First-principles data

Crystal; System; Functional; Remark; Band center of the majority-spin W d impurity band in the conduction band relative to E_VBM [eV]; low-energy edge of the majority-spin tungsten d level in the conduction band, referenced to the valence band top [eV]; Upper band edge of the majority-channel W d states in the conduction band relative to the VBM [eV]; Electron filling of the spin-majority W d-derived level in the conduction band [%]; PDOS weight on W of the majority-spin W-d conduction-band level [%]
Zn2SnO4 (P4122) with a 3.12% W fraction on the Zn sublattice (7.7×10²⁰ cm⁻³); periodic array of neutral dopants, site beside 6 O, at the undoped r2SCAN lattice, site symmetry 2, no spin-orbit coupling; LAK on r²SCAN geometries; not checked against measurements; 2.45; 2.17; 2.60; 100; 78